Compound & System & Method & Remark & Stable charge with the Fermi level at the VBM of orthorhombic Hf0.5Zr0.5O2 [e] & Stable charge with the Fermi level at the CBM of orthorhombic Hf0.5Zr0.5O2 [e] \\
\hline
an O vacancy near the interface of orthorhombic Hf0.5Zr0.5O2(100) on amorphous SiO2 & 3.0 Å into the orthorhombic Hf0.5Zr0.5O2 from interface 2, at a site bonded to 2 Hf + 1 Zr & TASK & one site in one model; shallow levels aren't counted & 2 & 0.00 \\